crystal	system	functional	remark	result
a C dangling bond (backed by three Si) near the interface of SiO2 on the polar faces of 4H-SiC (model 3)	0.8 Å into the 4H-SiC from interface 2, the C face, (000-1), of 4H-SiC against SiO2, total charge 0, reaction: C• + H2 → C-H + H	r²SCAN+rVV10	one path at one site in one model; the same calculation in HSE06 missed its lab check	E<sub>IS</sub> − E(DB⁰) − E(H<sub>2</sub>, gas) 0.67 eV; ΔE<sub>TS</sub> vs. DB⁰ + H<sub>2</sub>(g) 0.73 eV; ΔE<sub>FS</sub> vs. DB⁰ + H<sub>2</sub>(g) 0.55 eV; reaction energy ΔE<sub>r</sub> with non-interacting reactants and non-interacting products 0.30 eV
near-interface N-Si2 dangling bond in the Si<sub>3</sub>N<sub>4</sub>/Si(001) system	0.4 Å into the Si from interface 1, total charge 0, reaction: N• + H2 → N-H + H	LC-ωPBE	one path at one site in one model; the released atom ends up bonded, not free; the reactants have a lower arrangement; not checked against measurements	E<sub>IS</sub> − E(DB⁰) − E(H<sub>2</sub>, gas) 0.76 eV
SiO<sub>2</sub> on a Si(001) substrate	Si dangling bond (backed by three Si, a model of the Pb1 centre) near the interface, 0.6 Å into the Si from interface 2, total charge 0, reaction: Si• + H2 → Si-H + H	RPBE	one path at one site in one model; the same calculation in HSE06 missed its lab check	E<sub>IS</sub> − E(DB⁰) − E(H<sub>2</sub>, gas) 0.38 eV; ΔE<sub>TS</sub> vs. DB⁰ + H<sub>2</sub>(g) 1.52 eV; reaction energy ΔE<sub>r</sub> with non-interacting reactants and non-interacting products 1.26 eV
a Ge dangling bond (backed by three Ge) near the interface of GeO2 on Ge(001) (model 2)	2.3 Å into the Ge from interface 1, total charge 0, reaction: Ge• + H2 → Ge-H + H	HSE06 hybrid DFT	one path at one site in one model; the released atom ends up bonded, not free; not checked against measurements	E<sub>IS</sub> − E(DB⁰) − E(H<sub>2</sub>, gas) 0.14 eV; ΔE<sub>TS</sub> vs. DB⁰ + H<sub>2</sub>(g) 1.25 eV; reaction energy ΔE<sub>r</sub> with non-interacting reactants and non-interacting products 1.40 eV
N-Ga3 dangling bond near the polar GaN/SiO<sub>2</sub> interfaces	0.8 Å into the GaN from interface 2, the N face, (000-1), of GaN against SiO2, total charge 0, reaction: N• + H2 → N-H + H	r2SCAN meta-GGA	one path at one site in one model; the reactants have a lower arrangement; not checked against measurements	E<sub>IS</sub> − E(DB⁰) − E(H<sub>2</sub>, gas) 0.59 eV
near-interface As dangling bond back-bonded to three Ga atoms in HfO<sub>2</sub>/GaAs(110)	1.2 Å into the GaAs from interface 2, the lower (110) face of GaAs against HfO2, total charge 0, reaction: As• + H2 → As-H + H	HSE06 hybrid DFT	one path at one site in one model; the dangling bond's spin starts on another atom; the released atom ends up bonded, not free; not checked against measurements	E<sub>IS</sub> − E(DB⁰) − E(H<sub>2</sub>, gas) 0.43 eV; ΔE<sub>TS</sub> vs. DB⁰ + H<sub>2</sub>(g) 1.20 eV; ΔE<sub>FS</sub> vs. DB⁰ + H<sub>2</sub>(g) 0.32 eV; reaction energy ΔE<sub>r</sub> with non-interacting reactants and non-interacting products 1.53 eV
an N dangling bond (backed by three Ga) near the interface of Al2SiO5 on GaN(0001)	1.0 Å into the GaN from interface 2, the N face, (000-1), of GaN against Al2SiO5, total charge 0, reaction: N• + H2 → N-H + H	r2SCAN meta-GGA	one path at one site in one model; not checked against measurements	E<sub>IS</sub> − E(DB⁰) − E(H<sub>2</sub>, gas) 0.13 eV; ΔE<sub>TS</sub> vs. DB⁰ + H<sub>2</sub>(g) 0.35 eV; ΔE<sub>FS</sub> vs. DB⁰ + H<sub>2</sub>(g) -0.21 eV; reaction energy ΔE<sub>r</sub> with non-interacting reactants and non-interacting products -0.14 eV
near-interface N dangling bond back-bonded to two Si for Si<sub>3</sub>N<sub>4</sub> on polar Al<sub>0.25</sub>Ga<sub>0.75</sub>N faces	5.5 Å into the amorphous Si3N4 from interface 1, the metal face, (0001), of Al0.25Ga0.75N against Si3N4, total charge 0, reaction: N• + H2 → N-H + H	RPBE	one path at one site in one model; the released atom ends up bonded, not free; the start is hardly a minimum; not checked against measurements	E<sub>IS</sub> − E(DB⁰) − E(H<sub>2</sub>, gas) 1.48 eV